First-principles data

## Ru (ruthenium) [P6_3/mmc], cleavage along a (0001) plane doped with Y at Ru sites, Γ_Y = 3.95 nm⁻² (1 per 4 primitive 2D cells), cell charge q = 0, cleaved between atomic planes spaced by 2.13 Å
r2SCAN+rVV10 on r2SCAN geometries results
remark: not checked against measurements
change in unrelaxed cleavage energy per Y atom with respect to the pristine crystal: -1.47 eV
ideal cleavage strength (rigid separation, estimated at the opening where the r2SCAN stress peaks): 34.5 GPa
relative change in maximum cleavage stress with respect to the pristine crystal, estimated at the separation where the r²SCAN traction peaks: -17.8 %